W<sub>2</sub>SrBa<sub>2</sub>O<sub>9</sub> (space group R-3m), +1.12% shear deformation between [1-100] and [0001] | r²SCAN | average nearest-neighbour interatomic distance 2.076 Å | min. Ba–1NN distance 2.800 Å | d<sub>max</sub> from Ba to its first coordination shell 3.040 Å
W<sub>2</sub>Mo<sub>2</sub>Se<sub>7</sub>S (space group Cm), ε = -1.5% along [001], all other strain components zero | r2SCAN+D3(BJ) | average nearest-neighbour interatomic distance 2.485 Å | min. W–1NN distance 2.513 Å | d<sub>max</sub> from W to its first coordination shell 2.524 Å
Al<sub>2</sub>HgSe<sub>2</sub> (space group R-3m), constrained to the HgGa<sub>2</sub>Se<sub>2</sub> lattice | HSE | average nearest-neighbour interatomic distance 2.721 Å | mean Al-site bond distance (CN = 4) 2.483 Å
SrCo2Pb2 (space group I4/mmm), on the lattice of SrCo2Sn2 | r²SCAN | average nearest-neighbour interatomic distance 2.693 Å | mean Pb-site bond distance (CN = 4) 2.518 Å
HgZn<sub>2</sub>AgMg<sub>2</sub> (space group C2/m), +2.25% (001) biaxial strain, out-of-plane dimension fixed | GGA-PBEsol | average nearest-neighbour interatomic distance 2.825 Å | min. Mg–1NN distance 3.122 Å | d<sub>max</sub> from Mg to its first coordination shell 3.354 Å
OsCsF<sub>6</sub> (space group R-3), ε = +3% along [1-100], all other strain components zero | HSE | average nearest-neighbour interatomic distance 2.047 Å
CsRbLiInH6 (space group P3m1), +1.6% biaxial strain in the (0001) plane, other dimensions held | r²SCAN | average nearest-neighbour interatomic distance 2.211 Å | min. Li–1NN distance 2.055 Å | d<sub>max</sub> from Li to its first coordination shell 2.058 Å
ScLaAs (space group P4/nmm), constrained to the SrScAs lattice | r²SCAN | average nearest-neighbour interatomic distance 2.975 Å | mean La-site bond distance (CN = 4) 3.229 Å
GaCu<sub>2</sub>BTe<sub>4</sub> (space group I-4), ε = +1% along [100], all other strain components zero | r²SCAN | average nearest-neighbour interatomic distance 2.422 Å | min. Ga–1NN distance 2.638 Å | d<sub>max</sub> from Ga to its first coordination shell 2.639 Å
Mo<sub>2</sub>V<sub>5</sub> (space group R-3m), constrained to the Nb<sub>5</sub>Mo<sub>2</sub> lattice | r²SCAN | average nearest-neighbour interatomic distance 2.716 Å | average distance from the V site to its first coordination shell 2.951 Å
ordered InP<sub>0.8</sub>Sb<sub>0.2</sub> (space group Cm), ε = +3% along [100], all other strain components zero | r²SCAN | average nearest-neighbour interatomic distance 2.609 Å | min. P–1NN distance 2.580 Å | d<sub>max</sub> from P to its first coordination shell 2.634 Å
Pb<sub>3</sub>Ge<sub>5</sub> (space group R3m), constrained to the Sn<sub>3</sub>Ge<sub>5</sub> lattice | r²SCAN | average nearest-neighbour interatomic distance 2.542 Å | mean Pb-site bond distance (CN = 4) 2.785 Å
ordered WSi<sub>0.5</sub>Ge<sub>0.5</sub> (space group Pmmm), constrained to the Ti<sub>2</sub>SiGe lattice | r²SCAN | average nearest-neighbour interatomic distance 2.622 Å | mean W-site bond distance (CN = 12) 2.802 Å
BiMoN3 (space group Cmcm), -3% biaxial strain in the (001) plane, other dimensions held | HSE | average nearest-neighbour interatomic distance 1.907 Å | min. Mo–1NN distance 1.790 Å | d<sub>max</sub> from Mo to its first coordination shell 1.912 Å
GaInK<sub>2</sub>H<sub>4</sub> (space group Amm2) | HSE (remark: doubtful: two programs disagree under PBEsol) | average nearest-neighbour interatomic distance 2.003 Å | mean Ga–neighbor distance (2 nearest neighbors) 1.648 Å
Sn<sub>2</sub>LiAgBr<sub>6</sub> (space group R3), constrained to the NaLiSn<sub>2</sub>Br<sub>6</sub> lattice | r²SCAN | average nearest-neighbour interatomic distance 2.741 Å | mean Ag-site bond distance (CN = 6) 2.902 Å